DFT results

r2SCAN on HSE06 geometries run on monoclinic ZrO2 (space group P21/c), Hf on Zr's site next to La on Zr's site, charge 0, spin 1/2, about C1 symmetry, nucleus: Zr with 7 O at 2.04 to 2.25 Å, 3.19 Å from the atom with the most spin (remark: a lower, rearranged state exists; the isotropic part is numerically unsure by about 3 MHz; the isotropic part lacks core polarization; in a test radical the isotropic part was over 25% off the all-electron value) finished: ⁹¹Zr Fermi contact term A_iso = 4.49 MHz